Q: What does HSE06 hybrid DFT give for vacancy-compensated Ho-doped Pca2₁ HfO2, Ho on 18.8% of cation sites and vacancies on 4.69% of O sites (mechanically free, single Hf26Ho6O61 SQS, monodomain, long axis as 1, polarization as 3, sign of P taken from the fluorite reference) (remark: not checked against measurements; the polar phase is strongly distorted)?
A: The elastic tensor component C44 is 76 GPa, the elastic tensor component C55 is 59 GPa and the elastic tensor component C66 is 80 GPa.

Q: What does LAK ΔSCF on r2SCAN geometries give for a Ga atom (neighbours O at 1.87, 1.92, 1.96 and 2.00 Å; H at 1.70 Å; nearest metal In at 3.05 Å; 1.7 Å from the defect) at an O vacancy with one H 2.7 Å away (charge -1; as H on metal; the missing O was bonded to 1 In and 2 Ga; the metals nearest to the vacant site are Ga at 0.8 Å, In at 2.3 Å, Ga at 2.8 Å, Ga at 3.2 Å and Ga at 3.5 Å) in amorphous In-Ga oxide (In:Ga = 1:2) (remark: not checked against measurements; a learned potential made the glass; metals trap two of the electrons, and in HSE06 such forms are almost never as stable as charge +1; without the cell's charged background, about 0.2 eV higher per unit of positive charge)?
A: The Ga 2p core-level binding energy shift relative to the Ga average in the defect-free film is -0.30 eV.

Task: estimate the HSE06 hybrid DFT result for a Cr dopant on a Zn site in zinc blende ZnSe [F-43m] (overall spin moment 3 μB when the defect charge is +1, 4 μB when it is 0).
Answer: trap level E_t − E_v (+/0) 0.46 eV and trap depth E_c − E_t (+/0) 1.96 eV
As measured, ZnSe (F-43m) has a defect level above the valence band of 0.44 eV (for Cr, single donor (0/+)).

Q: What does ωB97M-V//ωB97X-D3(BJ) give for the gas-phase ion-pair formation e⁻ + Cr(CO)4(NMe3) → Cr(CO)3(NMe3)⁻ + CO⁺ + e⁻ (remark: not checked against measurements; the double hybrid and the other functionals disagree)?
A: The 0 K thermochemical threshold energy is 15.18 eV.